Calculated properties

Task: estimate the r²SCAN+rVV10 result for Y2TeS2 (P-3m1).
Answer: electrons per atom (filled shells, Y 4d) 1.8, electrons per atom (filled shells, Te 5s) 1.7, band centre from the valence band top (filled shells, Te 5s) -10.34 eV, electrons per atom (filled shells, Te 5p) 4.7, band centre from the valence band top (filled shells, Te 5p) -1.82 eV and electrons per atom (filled shells, S 3p) 4.7

Task: estimate the r²SCAN result for orthorhombic GaTaHf (Fmmm).
Answer: electrons per atom (filled shells, Hf 5d) 3.1, band centre from the Fermi level (filled shells, Hf 5d) -1.72 eV, electrons per atom (filled shells, Ta 5d) 3.9, band centre from the Fermi level (filled shells, Ta 5d) -1.60 eV, electrons per atom (filled shells, Ga 4s) 1.0 and band centre from the Fermi level (filled shells, Ga 4s) -7.02 eV

Q: What does r²SCAN give for tetragonal CuTi₂Sb₃ (P-4m2)?
A: The electrons per atom (filled shells, Ti 3d) is 3.0, the band centre from the Fermi level (filled shells, Ti 3d) is -1.57 eV, the electrons per atom (filled shells, Cu 3d) is 9.7, the band centre from the Fermi level (filled shells, Cu 3d) is -3.09 eV, the electrons per atom (filled shells, Sb 5s) is 1.7 and the band centre from the Fermi level (filled shells, Sb 5s) is -9.43 eV.

Task: estimate the r²SCAN result for monoclinic Hg₂VO₇As (Cm).
Answer: electrons per atom (filled shells, As 4p) 1.1, band centre from the valence band top (filled shells, As 4p) -5.24 eV, electrons per atom (filled shells, O 2p) 5.0 and band centre from the valence band top (filled shells, O 2p) -2.88 eV

Task: estimate the r²SCAN+rVV10 result for monoclinic ordered PdTe₁.₅Se₀.₅ (C2/m).
Answer: electrons per atom (filled shells, Pd 4d) 9.0, band centre from the Fermi level (filled shells, Pd 4d) -4.00 eV, electrons per atom (filled shells, Te 5s) 1.9, band centre from the Fermi level (filled shells, Te 5s) -11.57 eV, electrons per atom (filled shells, Te 5p) 4.1 and band centre from the Fermi level (filled shells, Te 5p) -3.16 eV

Task: estimate the r²SCAN+rVV10 result for rhombohedral GaC₃NH₁₂ (R3m).
Answer: electrons per atom (filled shells, Ga 4p) 1.8, band centre from the valence band top (filled shells, Ga 4p) -0.29 eV, electrons per atom (filled shells, C 2p) 3.1 and band centre from the valence band top (filled shells, C 2p) -4.18 eV

Task: estimate the r²SCAN+U result for Pu2Br3F2 (C2/m).
Answer: electrons per atom (filled shells, Pu 6d) 1.0, band centre from the valence band top (filled shells, Pu 6d) -5.81 eV, electrons per atom (filled shells, Pu 5f) 5.6, band centre from the valence band top (filled shells, Pu 5f) -1.31 eV, electrons per atom (filled shells, Br 4p) 5.3 and band centre from the valence band top (filled shells, Br 4p) -4.60 eV

Q: What does r²SCAN give for tetragonal Zn₂NiNb (P4/mmm)?
A: The electrons per atom (filled shells, Nb 4d) is 4.7, the band centre from the Fermi level (filled shells, Nb 4d) is -1.98 eV, the electrons per atom (filled shells, Ni 3d) is 9.0, the band centre from the Fermi level (filled shells, Ni 3d) is -1.72 eV, the electrons per atom (filled shells, Zn 3d) is 9.9 and the band centre from the Fermi level (filled shells, Zn 3d) is -7.27 eV.

Task: estimate the r²SCAN result for triclinic In₂CoLa₆N (P-1).
Answer: electrons per atom (filled shells, In 5s) 1.3, band centre from the Fermi level (filled shells, In 5s) -5.04 eV, electrons per atom (filled shells, In 5p) 2.3, band centre from the Fermi level (filled shells, In 5p) -1.04 eV, electrons per atom (filled shells, N 2p) 3.9 and band centre from the Fermi level (filled shells, N 2p) -3.36 eV

Q: What does r²SCAN give for monoclinic InPt₂Sr₂ (C2/c)?
A: The electrons per atom (filled shells, Pt 5d) is 9.3, the band centre from the Fermi level (filled shells, Pt 5d) is -3.03 eV, the electrons per atom (filled shells, In 5s) is 1.5, the band centre from the Fermi level (filled shells, In 5s) is -5.64 eV, the electrons per atom (filled shells, In 5p) is 2.6 and the band centre from the Fermi level (filled shells, In 5p) is -2.41 eV.

Q: What does r²SCAN+rVV10 give for monoclinic C₆H₄Cl₈N₂P₄ (P2₁/c)?
A: The electrons per atom (filled shells, C 2p) is 2.8, the band centre from the valence band top (filled shells, C 2p) is -4.54 eV, the electrons per atom (filled shells, H 1s) is 0.7, the band centre from the valence band top (filled shells, H 1s) is -5.62 eV, the electrons per atom (filled shells, P 3p) is 2.1 and the band centre from the valence band top (filled shells, P 3p) is -3.84 eV.

Q: What does r²SCAN give for monoclinic CoFeY₂Ge₂C (Cm)?
A: The electrons per atom (filled shells, Y 4d) is 2.1, the electrons per atom (filled shells, Fe 3d) is 6.8, the band centre from the Fermi level (filled shells, Fe 3d) is -2.54 eV, the electrons per atom (filled shells, Co 3d) is 7.8, the band centre from the Fermi level (filled shells, Co 3d) is -2.38 eV and the electrons per atom (filled shells, Ge 4s) is 1.4.